Computed values

vdW-DF3-opt2 gives the (100) surface of TiNbSb (space group I4mm) (5.3 Å film) (remark: doubtful: it includes the strain energy of another functional's geometry) a surface formation energy of 1.9 J/m^2.

DFT (r2SCAN) gives the (110) surface of Mo4Cr5 (space group I4/mmm) (12.6 Å film) a surface formation energy of 2.9 J/m^2.

HISS gives Sc4Zr (110) (space group I4/m) (5.1 Å film) (remark: doubtful: it includes the strain energy of another functional's geometry) a surface formation energy of 1.4 J/m^2.

r2SCAN+rVV10 predicts that Ta4NiP (101) (space group P4/mcc) (5.7 Å film) has a surface formation energy of 3.0 J/m^2.

SCAN+rVV10 predicts that the (001) surface of ZrSi2O6 (space group C2/c) (10.2 Å film) (remark: doubtful: it includes the strain energy of another functional's geometry) has a surface formation energy of 1.7 J/m^2.

DFT (LDA) predicts that PdNi3 (010) (space group C2/m) (6.4 Å film) (remark: doubtful: it includes the strain energy of another functional's geometry) has a surface formation energy of 2.9 J/m^2.

DFT (PBEsol) gives the (100) surface of GdVO4 (space group I41/amd) (3.6 Å film) a surface formation energy of 0.6 J/m^2.

DFT (r2SCAN) gives the (010) surface of Zr3Co2Ga4 (space group C2/m) (8.1 Å film) a surface formation energy of 2.0 J/m^2.

MACE-MPA-0 (machine-learned potential) predicts that the (11-20) surface of MgSn2As2 (space group R-3m) (4.0 Å film) has a surface formation energy of 0.3 J/m^2.

DFT (PBEsol) gives FeIr2Pd (11-20) (space group R-3m) (4.0 Å film) a surface formation energy of 2.8 J/m^2.

DFT (PBEsol) gives TlCuTiTe3 (010) (space group P21/m) (7.8 Å film) a surface formation energy of 0.4 J/m^2.

hybrid DFT (HSE06) predicts that NiAlNO (101) (space group P4/nmm) (15.6 Å film) (remark: doubtful: it includes the strain energy of another functional's geometry) has a surface formation energy of 0.4 J/m^2.

r2SCAN+rVV10 predicts that MnPbTeO6 (11-20) (space group P312) (7.7 Å film) (remark: not the ground state; doubtful: it includes the strain energy of another functional's geometry) has a surface formation energy of 1.3 J/m^2.

PET-MAD-S 1.6 (machine-learned potential) predicts that the (100) surface of KLi2F3 (space group I4/mmm) (5.6 Å film) has a surface formation energy of 0.5 J/m^2.

r2SCAN+SOC gives CaZn3Ge2 (110) (space group C2/m) (7.8 Å film) (remark: doubtful: it includes the strain energy of another functional's geometry) a surface formation energy of 0.7 J/m^2.

DFT (r2SCAN) gives Sr3V2O8 (100) (space group C2) (8.7 Å film) (remark: doubtful: it includes the strain energy of another functional's geometry) a surface formation energy of 0.8 J/m^2.

DFT (LDA) gives Ru7Co (11-20) (space group P-6m2) (4.0 Å film) (remark: doubtful: it includes the strain energy of another functional's geometry) a surface formation energy of 3.9 J/m^2.

DFT (LDA) gives ordered Cd0.25Hg0.75S0.5Te0.5 (11-20) (space group R3m) (8.7 Å film) (remark: doubtful: it includes the strain energy of another functional's geometry) a surface formation energy of 0.2 J/m^2.

LAK predicts that the (010) surface of Cs2PdSb2 (space group Cmcm) (15.1 Å film) (remark: doubtful: it includes the strain energy of another functional's geometry) has a surface formation energy of 0.2 J/m^2.

hybrid DFT (HSE06) gives the (100) surface of AgCd2AlS4 (space group I-42m) (8.6 Å film) a surface formation energy of 0.6 J/m^2.

DFT (LDA) predicts that the (100) surface of Tl4InBr5 (space group I4/m) (15.5 Å film) (remark: doubtful: it includes the strain energy of another functional's geometry) has a surface formation energy of 0.2 J/m^2.

DFT (r2SCAN) predicts that LaZrNi2Ge2 (11-20) (space group P-3m1) (6.3 Å film) has a surface formation energy of 1.7 J/m^2.

hybrid DFT (HSE06) gives Gd2CoAl4Ge2 (001) (space group I4/mmm) (9.7 Å film) (remark: doubtful: it includes the strain energy of another functional's geometry) a surface formation energy of 1.0 J/m^2.

WC gives BaVF6 (11-20) (space group R-3) (7.4 Å film) (remark: doubtful: it includes the strain energy of another functional's geometry) a surface formation energy of 0.2 J/m^2.

rev-vdW-DF2 predicts that GaAl2N3 (010) (space group Cc) (9.4 Å film) (remark: doubtful: it includes the strain energy of another functional's geometry) has a surface formation energy of 2.3 J/m^2.

HISS predicts that Ti2NbC (100) (space group C2/m) (9.9 Å film) (remark: doubtful: it includes the strain energy of another functional's geometry) has a surface formation energy of 2.5 J/m^2.

DFT (PBEsol) gives ordered Cd0.8Hg0.2S0.4Se0.6 (11-20) (space group R3m) (8.5 Å film) a surface formation energy of 0.3 J/m^2.

hybrid DFT (HSE06) gives the (11-20) surface of In2Ga2P3As (space group P3m1) (6.0 Å film) a surface formation energy of 0.6 J/m^2.

DFT (LDA) predicts that TaCoNiAl (110) (space group F-43m) (4.2 Å film) (remark: doubtful: it includes the strain energy of another functional's geometry) has a surface formation energy of 2.3 J/m^2.

DFT (LDA) predicts that ordered PbSe0.5Te0.5 (010) (space group Pmn21) (12.6 Å film) (remark: doubtful: it includes the strain energy of another functional's geometry) has a surface formation energy of 0.3 J/m^2.

DFT (LDA) gives Hf2TiO6 (001) (space group P42/mnm) (18.7 Å film) (remark: doubtful: it includes the strain energy of another functional's geometry) a surface formation energy of 2.3 J/m^2.

hybrid DFT (HSE06) gives the (100) surface of GaAl4P2As3 (space group I-4m2) (4.0 Å film) a surface formation energy of 0.7 J/m^2.